First-principles data

SrAl2C2 in Amm2 / r2SCAN / magnetic moment: 0.0 μB per atom
NaLiBe$_3$O$_4$ (sodium lithium beryllium oxide) in C2/m, No. 12 / HSE06 / theoretical band gap: 6.7 eV
Ca$_2$MgMoO$_6$ (calcium magnesium molybdenum oxide) in P$\bar{1}$, No. 2, (10$\bar{1}$) facet / r2SCAN (remark: perhaps lowered by a distortion) / surface energy: 0.8 J/m²
Pd$_3$Pb$_3$Bi$_4$ intermetallic in I$\bar{4}$3d, No. 220 / r²SCAN+rVV10 / volume: 25 Å³ per atom
RbBaVSe$_4$ (rubidium barium vanadium selenide) in Pnma, No. 62 / r2SCAN / density: 4.47 g/cm³ / energy above competing phases: -52 meV/atom / cohesive energy: 3.99 eV/atom
Mg$_3$VS$_4$ (magnesium vanadium sulfide) in P$\bar{3}$m1, No. 164 / HSE06 / theoretical band gap: 2.7 eV
Zn8RhGe6AsO24 in P-1, no spin / r²SCANh / formation energy: -1.6 eV per atom
RePt in R-3m / r2SCAN / formation energy: 0.0 eV per atom
Fe$_7$Ba$_6$O$_{16}$Cl in I$\bar{4}$2d, No. 122 / r²SCAN+U+rVV10 / largest atomic moment: 3.70 μB / magnetisation: 0.10 T / lead of parallel spins over the best other order: -246 meV per magnetic atom
La$_6$Si$_2$O$_3$N$_6$ in P$\bar{1}$, No. 2 / r²SCAN+rVV10 / density: 6.62 g/cm³ / energy above competing phases: 60 meV/atom / cohesive energy: 6.42 eV/atom
Sc2CoNi2Si in Amm2 / r2SCAN / volume: 14 Å³ per atom
NaCdInI$_4$ (sodium cadmium indium iodide) in Pnma, No. 62 / r2SCAN / formation energy: -0.9 eV per atom
PbBe$_4$HfO$_7$ (lead beryllium hafnium oxide) in P6$_3$mc, No. 186, neutral missing oxygen atom, O-rich regime / r2SCAN / formation energy: 6.7 eV
wurtzite beryllium selenide in P6$_3$mc, No. 186 / HSE06 with spin-orbit coupling where it matters, at 300 K / density-of-states mass of the holes in HSE06: 0.57 mₑ
RbAuTi2Nb2O10 in P21/m / r2SCAN / bulk modulus: 80 GPa
ordered Ca$_2$Sb$_{0.5}$As$_{0.5}$ in I4mm, No. 107 / r²SCAN+rVV10 / magnetic moment: 0.0 μB per atom
LiPbZnTaO6 in R3 / r²SCAN+rVV10 / density: 8.13 g/cm³ / energy above competing phases: 43 meV/atom / cohesive energy: 5.24 eV/atom
ordered Li$_2$Cd$_{0.5}$Zn$_{0.5}$In$_2$Se$_2$S$_3$ in Pmc2$_1$, No. 26 / r²SCAN+rVV10 / magnetic moment: 0.0 μB per atom
ordered K$_{0.875}$Li$_{0.125}$Si in Pa$\bar{3}$, No. 205 / r²SCAN+rVV10 / density: 1.76 g/cm³ / energy above competing phases: -20 meV/atom / cohesive energy: 3.09 eV/atom
La$_3$ScNi$_4$ intermetallic in Pmm2, No. 25 / r2SCAN / shear modulus: 18 GPa / Young's modulus: 50 GPa
Mn$_2$Ni$_3$Si (manganese nickel silicide) in P6$_3$/mmc, No. 194, (10$\bar{1}$2) facet / r2SCAN / surface energy: 2.1 J/m²
Y2PdSn6 in Cmmm, (150) surface / r2SCAN / surface energy: 0.9 J/m²
CuAl$_3$O$_6$ (copper aluminum oxide) in R3, No. 146 / r2SCAN / largest atomic moment: 1.03 μB / magnetisation: 0.27 T / lead of parallel spins over the best other order: 3 meV per magnetic atom
thallium tungstate(10$\bar{1}$) slab in P$\bar{1}$, No. 2 / r²SCAN+rVV10 / surface energy: 0.2 J/m²
WBa$_3$Rb$_5$Sb$_3$O$_{16}$ in P1, No. 1 / r2SCAN / density: 4.95 g/cm³ / energy above competing phases: 26 meV/atom / cohesive energy: 4.69 eV/atom
Sr$_2$SbO$_6$P in Cmc2$_1$, No. 36 / HSE06 / theoretical least direct gap: 3.95 eV / theoretical band gap with spin-orbit coupling: 3.92 eV
Pd$_4$Cu$_3$Hg$_8$ intermetallic in I4/mmm, No. 139 / r2SCAN / volume: 17 Å³ per atom
C40 niobium disilicide(0001) slab in P6$_2$22, No. 180 / r2SCAN / work function: 4.0 eV; vs experiment: NbSi2 (P6222): work function 4.2 eV
Ti$_3$V$_2$Re$_4$Pd intermetallic in P4/mmm, No. 123 / r2SCAN / formation energy: -0.5 eV per atom
MgIr$_2$S$_4$ (magnesium iridium sulfide) in Fd$\bar{3}$m, No. 227 / HSE06 / theoretical least direct gap: 2.27 eV / theoretical band gap with spin-orbit coupling: 2.26 eV
CaC$_4$ (calcium carbide) in Cmcm, No. 63 / r2SCAN / theoretical band gap: 0.0 eV
hafnium pyroarsenate in P2$_1$2$_1$2$_1$, No. 19 / r2SCAN / formation energy: -2.0 eV per atom